We ran PBEsol on Bi2 Cd1 O6 [P-31m] and found that its E_form is -0.92 eV/atom.